Simulation summary

Formula & Space group & System & lab value & Functional & Remark & Result \\
\hline
trigonal ordered SnS$_{1.5}$Se$_{0.5}$ & P3m1 & P$_\text{Se}$ center (site 2 of 2), P doping level: 16.7% & - & LAK & doubtful: the moment doesn't fit the electron count, so bands are partly filled on this k-mesh & net spin magnetisation per cell 0.750 μB; maximum site-projected spin moment 0.143 μB \\
TiAl & P4/nmm & (100) surface, 5.6 Å film & - & vdW-DF-cx & - & density of electronic states g(E) within roughly 0.2 eV on either side of the Fermi level 0.924 states/eV per atom \\
CuPt-ordered InGaP2 & R3m & (11-20) surface, 6.0 Å film & - & DFT-LDA & - & workfunction 5.05 eV \\
cubic SnAgLi$_2$ & Fm-3m & (110) surface plane, 6.7 Å thick & - & DFT-LDA & doubtful & density of electronic states g(E) within roughly 0.2 eV on either side of the Fermi level 0.395 states/eV per atom \\
orthorhombic NbScB$_2$ & Pmn2$_1$ & V$_\text{B}^{×}$ center (site 2 of 2), periodic cell with 32 atoms & - & DFT (PBE) & - & density of electronic states g(E) within roughly 0.4 eV on either side of the Fermi level 0.587 states/eV per atom \\
ZrTiO4 & P2/c & - & ZrTiO4 (orthorhombic, Pbcn): density 5.15 g/cm³ (theoretical density from unit cell) & DFT (PBE) & - & ρ 4.277 g cm⁻³; mean distance to the closest neighbouring atom 1.964 Å; length of lattice vector a 5.520 Å; b 5.536 Å; lattice parameter c 5.834 Å; lattice parameter β (conventional cell) 117.8 degrees \\
CdMnTe2 & Pmn21 & (100) surface, 6.9 Å film & - & DFT (PBE) & not the ground state & maximum site-projected spin moment 4.204 μB \\
VP & - & (10-10)-oriented film, thickness ~8 Å, S replacing the outermost P atoms & - & DFT (PBE) & - & density of electronic states g(E) within roughly 0.2 eV on either side of the Fermi level 0.915 states/eV per atom; degree of spin polarisation around E$_F$ 17.64 %; maximum site-projected spin moment 1.040 μB \\
trigonal Mo$_2$WTaS$_8$ & P3m1 & - & - & rev-vdW-DF2 & - & density of electronic states g(E) within roughly 0.4 eV on either side of the Fermi level 0.188 states/eV per atom \\
wurtzite BP & P6$_3$mc & (10-10) surface plane, 8.3 Å thick & - & DFT (PBEsol) & - & E$_{surf}$ 1.66 J/m2 \\
rhombohedral CuCo$_3$WTa & R3m & Cu$_\text{W}^{×}$ center, pure-element reservoirs, 24-atom supercell & - & PET-OMat-S (machine-learned potential) & - & E$_{form}$ -0.01 eV \\
tetragonal Al$_2$PtIr & P4/mmm & Ir$_\text{Al}^{×}$ center, pure-element reservoirs, 32-atom supercell & - & PET-OMat-S (machine-learned potential) & - & E$_{form}$ 2.10 eV \\
rhombohedral GaAl$_2$InO$_6$ & R3 & - & - & DFT (PBEsol) & - & highest zone-center phonon frequency of the computed cell 677.9 1/cm; enthalpy of mixing ΔH$_{mix}$ from the R3 end members InAl$_3$O$_6$ and InGa$_3$O$_6$ 11.27 meV per atom \\
orthorhombic NiPtGe$_2$ & Pmc2$_1$ & - & - & PET-OMat-S (machine-learned potential) & - & mean atomic volume 15.2 Å³/atom \\
rhombohedral HfCaO$_2$F$_2$ & R3m & (11-20) surface plane, 3.7 Å thick & - & DFT (PBE) & doubtful: it includes the strain energy of another functional's geometry & E$_{surf}$ 0.39 J/m2 \\
rhombohedral Al$_2$CS & R-3m & (11-20) surface plane, 4.8 Å thick & - & DFT (PBE) & - & workfunction 4.05 eV \\
rhombohedral Ga$_2$NAs & R3m & (11-20) surface plane, 5.4 Å thick & - & PBE+D3(BJ) & doubtful: it includes the strain energy of another functional's geometry & E$_{surf}$ 0.65 J/m2 \\
orthorhombic Ag$_2$S & Cmcm & Ag$_\text{i}^{×}$ center, -1% biaxial (001) strain, 24-atom supercell, S-rich conditions & - & PBE+D3(BJ) & doubtful: it includes the strain energy of another functional's geometry & E$_{form}$ 0.36 eV \\
hexagonal Hf$_2$S & P6$_3$/mmc & (10-10) surface plane, 11.7 Å thick & - & DFT (PBE) & - & density of electronic states g(E) within roughly 0.2 eV on either side of the Fermi level 0.708 states/eV per atom \\
TiHfSi$_2$Te$_8$ & - & atomically thin sheet & - & LDA+SOC & doubtful: it includes the strain energy of another functional's geometry & ΔH$_f$ -0.32 eV per atom \\
orthorhombic Ti$_3$ZrS$_6$O$_2$ & Amm2 & - & - & DFT (PBE) & - & ρ 3.501 g cm⁻³; mean distance to the closest neighbouring atom 2.178 Å; length of lattice vector a 6.520 Å; b 8.317 Å; lattice parameter c 8.032 Å; mean nearest-neighbour (NN) distance of oxygen for a coordination number of 3 2.037 Å \\
orthorhombic SiC & Iba2 & - & - & DFT (PBEsol) & doubtful: it includes the strain energy of another functional's geometry & ΔE$_{mix}$ vs. Ia-3 Si and Ia-3 C -17.39 meV per atom \\
Ta3NbC2N2 & I4/mmm & - & - & PET-OMAD-S (machine-learned potential) & - & mean atomic volume 10.7 Å³/atom \\
CaZnF4 & Cmmm & (010) surface, 10.6 Å film & - & vdW-DF-cx & - & E$_{vac}$ − E$_{VBM}$ 7.69 eV \\